DFT results

compound & symmetry & case & method & remark & result & measured \\
\hline
AlInSc (11-20) & P-6m2, #187 & 7.0 Å slab & r²SCAN+D3(BJ) & doubtful & density of states within about 0.2 eV of the Fermi level 0.662 states/eV per atom & - \\
PtMn₃S₈ & R-3m, #166 & isolated sheet, 1-layer & r²SCAN+rVV10 & - & cleavage energy 0.31 J/m2 & - \\
CuCaBaO₃ & C2/m, #12 & - & HSE06 & - & computed band gap 0.00 eV & - \\
Sn3GeS4Se4 & - & sheet & r²SCAN+D3(BJ) & - & electron affinity 5.45 eV & - \\
CdTe (cadmium(II) telluride) & Pbca, #61 & (010) face, 9.2 Å slab & LDA & - & ionization energy 5.64 eV & CdTe (F-43m): ionisation energy = 5.8 eV \\
CuNiSrSi & R3m, #160 & - & r²SCAN & - & density of states within about 0.2 eV of the Fermi level 0.420 states/eV per atom; mean Fermi velocity 5.918 10⁵ m/s & - \\
CsGdMnSe3 & Cmcm & Cl substituting for Se (next to 2 Mn), 1 in 18 & HSE06 & not the ground state & computed widest gap near the Fermi level 1.719 eV; net spin moment of the cell 71 μB; largest spin moment on one atom 6.886 μB & - \\
CaCs₂Cl₂I₂ & I4/mmm, #139 & - & PBEsol & - & volume 39.3 Å³/atom & - \\
Zr3Ta4C7 & Cm & Hf substituting for Zr (site 2 of 3), 1 in 9 & BEEF-vdW & doubtful: it includes the strain energy of another functional's geometry & substitution energy -0.19 eV & - \\
VNbO₅ & Pnma, #62 & sulfur on the oxygen site (S_{O}) (site 4 of 4), substituted fraction x = 1/20 & HSE06 & - & substitution energy 2.96 eV & - \\
AlV₃Nb₂ & R-3m, #166 & - & r²SCAN & - & volume 15.2 Å³/atom & - \\
HfSc₂Ca₃As₆ & C2/m, #12 & neutral vacancy on the scandium sublattice (V_{Sc}), 36-atom supercell & r²SCAN & - & mean outward shift of the defect site's first shell of neighbours -0.565 Å; largest shift of a host atom 1.825 Å & - \\
Ru₈Si₉Ge₃ & C2, #5 & - & r²SCAN & doubtful: the cell and its end members may not have kept one structure & energy of mixing from Ru2Ge3 and Ru2Si3 in the P-4c2 structure 19.94 meV/atom & - \\
RuAgCsBr₅Cl & P1, #1 & - & HSE06 & doubtful: the cells may be in different spin or electronic states, so their differences needn't come from the stated change & largest spin moment on one atom 1.571 μB & - \\
RhSrGeSi₂ & I4mm, #107 & neutral vacancy on the rhodium sublattice (V_{Rh}), 25-atom supercell & MGGAC & - & density of states within about 0.4 eV of the Fermi level 0.341 states/eV per atom & - \\
V₂CaO₄ & I4₁/amd, #141 & - & r²SCAN & - & computed widest gap near the Fermi level 0.352 eV; computed gap between filled and empty levels 0.352 eV & V2CaO4 (Pnma): optical gap = 0.07 eV (onset of optical conductivity, optical conductivity from reflectivity) \\
CuAgYLa & - & film, in (110) orientation,, t ≈ 8 Å, outermost Ag atoms replaced with Zn & PBEsol & - & work function 3.21 eV & - \\
CaSr₃O₄ & Cmmm, #65 & - & PBE0 & - & computed widest gap near the Fermi level 5.552 eV; computed gap between filled and empty levels 5.552 eV & - \\
Zn₂MgTe₃ (100) & I-4m2, #119 & 10.9 Å slab & PBEsol & - & electron affinity 3.51 eV & - \\
PdCo₅ (10-10) & P-3m1, #164 & 13.1 Å slab & PET-OMat-S (machine-learned potential) & - & surface energy 1.99 J/m2 & - \\
Mg₂SSe (110) & I-42d, #122 & 8.2 Å slab & HSE06 & - & ionization energy 6.87 eV & - \\
Ni₂LaMgP₂ & P-3m1, #164 & - & N12 & - & density of states within about 0.2 eV of the Fermi level 0.497 states/eV per atom & - \\
Sn2ZnO3 & Pmn21 & neutral Zn vacancy, 24-atom cell, from the pure elements & HSE06 & doubtful: it includes the strain energy of another functional's geometry & defect formation energy 2.69 eV & - \\
Ti4Mo3Al9 & P4/mmm & - & r²SCAN & - & density of states within about 0.4 eV of the Fermi level 0.595 states/eV per atom & - \\